1. bare Ru(10-10), MoOCl4 adsorbed, 0.92 nm² cell: transition-state theory on rev-vdW-DF2//r²SCAN+rVV10 (remark: this method missed its lab check on desorption; a bond of the adsorbed molecule is much longer than in the gas; its electronic state is in doubt; r2SCAN+rVV10's magnetism here may be an artefact) Arrhenius desorption activation energy of the intact molecule at 250 °C 5.76 eV, log10 of the rate coefficient for molecular desorption in s⁻¹ at 150 °C -50.4, log10 of the rate coefficient for molecular desorption in s⁻¹ at 250 °C -37.3, log10 of the rate coefficient for molecular desorption in s⁻¹ at 350 °C -28.4, log10 of the rate coefficient for molecular desorption in s⁻¹ at 450 °C -22.0
2. hydroxylated monoclinic HfO2(-111), with 2.3 terminal OH and 2.3 bridging OH per nm², reaction [C4H9S]* + MoO2Cl2 → Cl* + [C4H9S]MoO2Cl* at a full inhibitor layer of butanethiol (bound by BuSH + OH* → C4H9S* + H2O; 3.8 per nm²), less one molecule per cell,, 1.31 nm² cell: HSE06-D3(BJ)//r²SCAN+rVV10 (remark: not checked against measurements; in the adsorbed product the ligand only bridges to the surface) reaction energy with the products still adsorbed, referenced to the separated reactants -1.97 eV
3. clean TiN(100), reaction [C2H5S]* + Ru(tmm)(CO)3 → [C2H5S]Ru(tmm)(CO)2* + CO (Ru(tmm)(CO)3 = tricarbonyl(trimethylenemethane)ruthenium) at a full inhibitor layer of diethyl sulfide (bound by Et2S → C2H5S* + C2H5*; 2.2 per nm²), 1.78 nm² surface unit cell, gas-phase pressure of 10 Pa: transition-state theory on rev-vdW-DF2//r²SCAN+rVV10 (remark: not checked against measurements; other bonds change too; the separated products may be too high; with estimated vibrations) −kB d ln k_des/d(1/T) of the gaseous product at 250 °C 0.38 eV, log10[k_des(product) (s⁻¹)] at 250 °C 12.1
4. bare W(110), reaction Hf(NMe2)4 → Hf(NMe2)3* + NMe2* (Hf(NMe2)4 = tetrakis(dimethylamido)hafnium) at a full inhibitor layer of phenylphosphonic acid (bound by PhPO3H2 → PC6H6O3* + ½ H2; 2.0 per nm²), 1.48 nm² cell, gas at 10 Pa: transition-state theory on r²SCAN+rVV10 (remark: not checked against measurements; from a constrained structure, not a true saddle; other bonds change too; with estimated vibrations) log10 of the net turnover frequency in s⁻¹ at 150 °C, neglecting competing reactions -20.9, log10 of the net turnover frequency in s⁻¹ at 250 °C, neglecting competing reactions -18.2, log10 of the net turnover frequency in s⁻¹ at 350 °C, neglecting competing reactions -16.4
5. bare Cu(111), reaction CoCp(CO)2 → Co(C5H5)(CO)* + CO* (CoCp(CO)2 = dicarbonyl(cyclopentadienyl)cobalt), 0.88 nm² cell, gas at 10 Pa: transition-state theory on rev-vdW-DF2//r²SCAN+rVV10 (remark: this method missed its lab check on sticking probabilities; a structure isn't fully relaxed; the product can fall back, so it assumes a further step that takes 1 s) log10 of the net turnover frequency in s⁻¹ at 150 °C, neglecting competing reactions -0.9, log10 of the net turnover frequency in s⁻¹ at 250 °C, neglecting competing reactions -3.3, log10 of the net turnover frequency in s⁻¹ at 350 °C, neglecting competing reactions -4.9, log10 of the net turnover frequency in s⁻¹ at 450 °C, neglecting competing reactions -6.0
6. (101) face of α-cristobalite (SiO₂) bearing 4.9 single silanol groups per square nanometer, reaction O-[C3H9Si]* + HfCl4 → O-HfCl3* + [C3H9Si]Cl at a full inhibitor layer of (dimethylamino)trimethylsilane (bound by SiMe3(NMe2) + H* → SiC3H9* + C2H7N; 2.5 per nm²), A = 1.63 nm² per cell: ωB97M-V//r²SCAN+rVV10 (remark: not checked against measurements) apparent barrier (transition state vs. separated reactants) 0.84 eV, reaction energy from the separated reactants to the separated products -0.35 eV
7. amorphous MoO₃ slab with a surface OH density of 4.1 per nm², modeling the native oxide on molybdenum, reaction Ru(tmm)(CO)3 → Ru(tmm)(CO)2* + CO (Ru(tmm)(CO)3 = tricarbonyl(trimethylenemethane)ruthenium) at a full inhibitor layer of bis(dimethylamino)dimethylsilane (bound by SiMe2(NMe2)2 + H* → SiC4H12N* + C2H7N; 2.0 per nm²), less one molecule per cell,, 1.46 nm² surface unit cell, gas-phase pressure of 10 Pa: transition-state theory on rev-vdW-DF2//r²SCAN+rVV10 (remark: not checked against measurements; an unconfirmed saddle; one patch of a glass that a learned potential made; with estimated vibrations) log10 of the net turnover frequency in s⁻¹ at 150 °C, neglecting competing reactions -13.2, log10 of the net turnover frequency in s⁻¹ at 250 °C, neglecting competing reactions -10.6, log10 of the net turnover frequency in s⁻¹ at 350 °C, neglecting competing reactions -8.8
8. hydroxylated wurtzite ZnO(0001), with 5.6 bridging OH per nm², reaction O-H* + Hf(NEtMe)4 → O-Hf(NEtMe)3* + HNEtMe (Hf(NEtMe)4 = tetrakis(ethylmethylamido)hafnium), 1.08 nm² cell: HSE06-D3(BJ)//r²SCAN+rVV10 (remark: r2SCAN+rVV10 missed its lab check on barriers; crowded by its periodic images; other bonds change too; the polar slab has an unscreened field) apparent barrier (transition state vs. separated reactants) -2.72 eV
9. O-precovered Mo(110) (θ = 0.5 ML, threefold hollows, 2×1 structure), reaction Ru(tmm)(CO)3 → Ru(tmm)(CO)2* + CO* (Ru(tmm)(CO)3 = tricarbonyl(trimethylenemethane)ruthenium), A = 1.12 nm² per cell: RPBE//r²SCAN+rVV10 (remark: not checked against measurements) reaction energy with the products still adsorbed, referenced to the separated reactants 1.41 eV
10. bare cubic TaN(100), distorted, reaction HfCl4 → HfCl3* + Cl* at a full inhibitor layer of aniline (bound by aniline → C6H6N* + ½ H2; 3.9 per nm²), less one molecule per cell,, 1.54 nm² cell: r²SCAN+rVV10 (remark: its electronic state is in doubt; the ideal slab's distortion is peculiar to this cell) dTS(Hf–Cl), reacting atoms 3.25 Å, dTS(Hf–Ta), reacting atoms 3.42 Å, dTS(Cl–Ta), reacting atoms 2.86 Å
11. amorphous Al₂O₃ surface bearing 7.2 OH groups per nm², reaction O-H* + MoCl5 → O-MoCl4* + HCl at a full inhibitor layer of octylphosphonic acid (bound by OctPO3H2 → OctPO3H2*; 4.5 per nm²), A = 1.11 nm² per cell: HSE06-D3(BJ)//r²SCAN+rVV10 (remark: not checked against measurements; from a constrained structure, not a true saddle; one patch of a glass that a learned potential made; the reference layer relaxed to a lower form; the slab has a lower form) apparent barrier (transition state vs. separated reactants) 4.77 eV, ETS − EIS, with the adsorbed state as initial state (IS) 5.38 eV, TS energy on the inhibited surface relative to that on the uninhibited surface, each at its best site 6.21 eV